gaseous i-C3F7OCH3, name: heptafluoroisopropyl methyl ether; ωB97M-V//ωB97X-D3(BJ); oxygen 2p content of the orbital vacated by vertical electron removal: 59 %; carbon 2p content of the orbital vacated by vertical electron removal: 13 %; hydrogen 1s content of the orbital vacated by vertical electron removal: 11 %; fluorine 2p content of the orbital vacated by vertical electron removal: 11 %; RMS radius of the orbital vacated by vertical ionization: 1.6 Å